First-principles data

crystal	symmetry	functional	cell volume per atom [Å^3/atom]
HfPd5	F-43m	SevenNet-0 (machine-learned potential)	16.5